First-principles data

When an O vacancy with added N near the interface of amorphous HfO2 on amorphous In2O3 (1.0 Å into the amorphous HfO2 from interface 1) is calculated with HSE (remark: one site in one model; a lower structure may be missing; includes a wider rearrangement of the stack; not checked against measurements), the passivation reaction energy (negative if exothermic) exchanging atoms with N2 molecules (Fermi level at mid-gap of amorphous In2O3) is 0.71 eV and the passivation reaction energy (negative if exothermic) from NH3, releasing 3/2 H2 (Fermi level at mid-gap of amorphous In2O3) is 1.82 eV.

When a Zn atom (bonded to 4 O at 1.94 to 2.03 Å) (the lower in coupling of 2 such) in amorphous indium zinc oxide with an atomic In:Zn ratio of 1:2 (non-defective cell, melt-quench realization 2) is calculated with HSE06 on r2SCAN geometries (remark: such values missed their lab check; a learned potential made the glass), the quadrupole coupling C_Q of ⁶⁷Zn is -13.3 MHz.

When an In atom (bonded to 5 O; 3.37 Å from the defect) at interstitial H (charge -1; as H on metal; nearest metals In at 1.8 Å, In at 2.2 Å, In at 2.8 Å, In at 3.4 Å and In at 3.5 Å) in amorphous In2O3 is calculated with r²SCAN (remark: such values missed their lab check, which had only other elements; a learned potential made the glass; usually not the lowest form at this charge), the quadrupole coupling C_Q of ¹¹⁵In is 329 MHz and the field-gradient asymmetry η is 0.65.

We ran harmonic transition-state theory on optB88-vdW//rev-vdW-DF2 on the reaction Ru(cod)* → Ru(cyclo[CCH2CH2CHCHCH2CH2CH])* + H* on Ru(0001) (cod: 1,5-cyclooctadiene) (remark: the same calculation in rev-vdW-DF2 missed its lab check on barriers) and found that its log10 of the forward rate constant in s⁻¹ (200 °C) is 10.6, its log10 of the forward rate constant in s⁻¹ (300 °C) is 11.0, its log10 of the forward rate constant in s⁻¹ (400 °C) is 11.2 and its log10 of the backward rate constant in s⁻¹ (300 °C, per site at unit coverages) is 7.3.

When palladium substituting for silicon in 3C-carborundum (F$\bar{4}$3m) (q = +2, defect density 1×10²⁰ cm⁻³, RTA at 300 K, without phonon-carrier scattering) is calculated with PBEsol (partly with r2SCAN force constants) + T-matrix and Boltzmann transport (remark: the same calculation in r2SCAN missed its lab check on dopants that give free carriers; the defect's scattering is probably a little low; may not be converged in the phonon mesh; from a small supercell, whose images affect the defect strongly), the phonon frequency (below which 50% of the heat is carried) is 2.7 THz and the phonon mean free path (below which 50% of the heat is carried) is 500 nm.

We ran r2SCAN-D4/SMD//B3LYP-D4 on the aqueous cleavage of the Si-Ge bond of Si(OSiH3)3-GeH3 (a cluster model of SiGe under its native oxide) by HF (3 additional explicit water molecules, 1 M etchant, associative mechanism) (remark: this method missed its lab check; the change with temperature is unreliable; ωB97M-V's barriers for Ge and SiGe are far above those from measured etch rates) and found that its log10 of the Eyring rate per bond in s⁻¹ (80 °C, 1 mol/L of etchant) is 0.4.

We ran r²SCAN on Rh (metallic rhodium) (Fm$\bar{3}$m) (relaxed [111] tensile loading at a fixed hydrostatic pressure of −2 GPa, stress and strain measured from equilibrium at that pressure) (remark: run without spin, though a magnetic state lies lower at the highest stress; past the first instability in r2SCAN) and found that its volume change (at 25% tensile strain) is 17.1 %.

When S_i (intralayer) in free-standing monolayer 1T-PtS$_2$ is calculated with rev-vdW-DF2 (remark: depends on the cell's size; the same atoms are lower as another defect; not checked against measurements), the formation energy when neutral (from α-S) is 3.15 eV, the formation energy when neutral (Pt-rich) is 3.65 eV and the formation energy when neutral (S-rich) is 3.15 eV.

When monoclinic P21/c ZrO$_2$ with 6.25% cation-site Lu doping and 1.56% of O sites vacant for charge compensation (in-plane cell vectors of the polar phase's (001) plane scaled by -2% biaxial strain, own orientation of lowest energy, one special quasi-random Zr$_{30}$Lu$_2$O$_{63}$ cell) is calculated with r2SCAN+rVV10, the monoclinic angle is 97.8 degrees, the volume per cation site is 34.20 Å³ and the mean in-plane stress (positive if tensile) is -9.5 GPa.

When one zinc atom incorporated on the iridium sublattice of IrAl at 2.3 Å below the Al/Ir-terminated (110) face is calculated with BEEF-vdW on rescaled rev-vdW-DF2 geometries (remark: the same calculation in rev-vdW-DF2 missed its lab check on pure metals), the substitution energy (Zn taken from solid Zn, Ir returned to solid Ir) is 1.50 eV and the segregation energy (from the like site 4.4 Å deep, negative if this site is favored) is -0.57 eV.

When the aqueous-phase attack of the HF$_2$⁻ ion that cleaves the Si–N bond of Si(NH$_2$)$_3$-NHSiH$_3$ (a cluster representing silicon nitride) (3 additional explicit water molecules, 1 M etchant, associative mechanism) is calculated with ωB97M-V/C-PCM//B3LYP-D4 (remark: this method missed its lab check), the Gibbs energy of the reactant complex relative to the separated reactants (25 °C) is 34.1 kJ/mol, the Gibbs energy of the first transition state relative to the separated reactants (Si-F forms, 25 °C) is 47.4 kJ/mol, the Gibbs energy of the first intermediate relative to the separated reactants (adduct, 25 °C) is -9.3 kJ/mol, the Gibbs energy of the second intermediate relative to the separated reactants (adduct, 25 °C) is 45.8 kJ/mol, the Gibbs energy of the third transition state relative to the separated reactants (H transfer, 25 °C) is 57.9 kJ/mol and the Gibbs energy of the third intermediate relative to the separated reactants (adduct, 25 °C) is 25.3 kJ/mol.

We ran transition-state theory on r2SCAN+rVV10 on the reaction Ru(chd)(CO)2* + H2 → Ru(chd)(CO)2(H2) (which leaves the surface) on amorphous SiO2 with 4.1 OH per nm², carrying the product of Ru(chd)(CO)3 → Ru(chd)(CO)2* + CO (1.45 nm² cell, gas at 10 Pa) (remark: not checked against measurements; a higher saddle may lie on the way; one patch of a glass that a learned potential made; the precursor's own reaction is doubtful; the slab has a lower form) and found that its Arrhenius activation energy of the reaction from the adsorbed state (250 °C) is 0.19 eV, its log10 of the prefactor of the reaction from the adsorbed state in s⁻¹ (250 °C) is 11.6, its log10 of the rate constant of the reaction from the adsorbed state in s⁻¹ (250 °C) is 9.8, its log10 of the reverse rate constant in s⁻¹ (250 °C) is 9.9 and its log10 of the reaction probability per collision (250 °C) is -3.0.

We ran r²SCAN on an In atom (bonded to 6 O; 3.56 Å from the defect) at an O vacancy holding two H (charge 0; as two H on metals; the missing O was bonded to 1 In and 3 Zn; nearest metals Zn at 1.9 Å, Zn at 1.9 Å, In at 2.1 Å, Zn at 2.2 Å and In at 3.6 Å) in amorphous In-Ga-Zn-O (In:Ga:Zn = 5:1:6) (remark: such values missed their lab check, which had only other elements; a learned potential made the glass; the sign means little, as η is near 1) and found that its quadrupole coupling C_Q of ¹¹⁵In is -169 MHz and its field-gradient asymmetry η is 1.

We ran optB88-vdW//r2SCAN+rVV10 on an inhibitor layer of iodoethane (bound by EtI → C2H5* + I*) on bare copper(111) (1.48 nm² supercell) (remark: r2SCAN+rVV10 missed its lab check on layers' densities and losses) and found that its saturation coverage (until sites run out or further molecules gain over 0.5 eV less than the first) is 2.7 molecules per nm².

When the gas-phase DEA reaction Y(SiH$_3$)Cl$_2$ + e⁻ → Y(SiH$_3$)Cl + Cl⁻ is calculated with PBE0-D3(BJ)//ωB97X-D3(BJ) (remark: not checked against measurements), the thermochemical threshold energy at 0 K is 1.77 eV.

We ran PBE0-D3(BJ)//ωB97X-D3(BJ) on the gas-phase dissociation YCl3(NH3) → YCl3 + NH3 (remark: not checked against measurements) and found that its bond dissociation energy at 0 K is 1.46 eV.

We ran GGA-PBEsol on a free-standing 0.73 nm diameter [111] nanowire of Pt (platinum) (Fm$\bar{3}$m) (19 atoms per unit cell) and found that its density of states at the Fermi level is 1.62 states/(eV atom).

When an O atom (bonded to 2 In and 2 Zn; 2.83 Å from the defect) at interstitial H (charge +1; as a hydroxyl; nearest metals Zn at 2.5 Å, In at 2.5 Å, In at 2.6 Å, Ga at 2.7 Å and In at 3.1 Å) in amorphous In-Ga-Zn-O (In:Ga:Zn = 2:1:1) is calculated with HSE06 on r2SCAN geometries (remark: such values missed their lab check; a learned potential made the glass), the quadrupole coupling C_Q of ¹⁷O is -2.67 MHz.

We ran GGA-PBEsol on monoclinic P21/c ZrO$_2$ with 3.12% cation-site Mg doping and 1.56% of O sites vacant for charge compensation (in-plane cell vectors of the polar phase's (001) plane scaled by +1% biaxial strain, own orientation of lowest energy, one special quasi-random Zr$_{31}$MgO$_{63}$ cell) (remark: not checked against measurements) and found that its energy relative to the polar Pca21 film is -49.2 meV per formula unit.

We ran rev-vdW-DF2//r2SCAN+rVV10 on the reaction H* + Cl* → HCl(g) (recombinative desorption) at neighbouring atoms of two dimers in one row (Ge-H and Sn-Cl) on otherwise clean germanium (001)-(2×1) surface (2.56 nm² surface cell) (remark: not checked against measurements) and found that its reaction energy (to the separated products) is 1.31 eV, its reaction energy (to the adsorbed products, before desorption) is 1.02 eV and its desorption energy of the gaseous product is 0.29 eV.

We ran rev-vdW-DF2//r2SCAN+rVV10 on the reaction 1/2 H2(g) → H(surface) on initially bare TiN(100), after adsorbing 8.4 H per nm² (0.71 nm² cell) (remark: not checked against measurements; a rebuilt layer, which a real surface needn't reach) and found that its mean reaction energy (from zero up to this coverage) is 0.06 eV and its mean reaction energy (from 5.6 per nm² up to this coverage) is -0.14 eV.

We ran optB88-vdW on rev-vdW-DF2 geometries on an ordered monolayer of the sulfonic acid C4H10O3S (R-SO3H → RSO3* + ½ H2, R = butyl) on (110) face of bare tungsten (molecules packed at 3.54 per nm², 1 to a cell) (remark: not checked against measurements; noisy by about 0.05 eV) and found that its work function of the uncoated surface is 5.06 eV.

We ran DFT-LDA on calcium-doped wurtzite ZnS (16.7% of cation sites) (fully relaxed, single Zn$_{40}$Ca$_8$S$_{48}$ SQS) (remark: not checked against measurements; functionals disagree widely) and found that its electromechanical coupling kt² is 10.1 %.

We ran rev-vdW-DF2//r2SCAN+rVV10 on the etch step NF3(g) → F (on 1 Si) + NF2 (on 1 Si) (NF3 breaking its N-F bond) on bare NiSi(010), in the setting Pnma, whose b is the shortest axis (1.13 nm² cell) (remark: not checked against measurements; the surface is metastable, as it has a lower form) and found that its activation barrier (from the adsorbed state) is 0.00 eV, its transition-state energy (relative to the separated reactants) is -0.26 eV, its reverse barrier is 3.99 eV and its overall barrier (largest rise from any state to a later one) is 0.00 eV.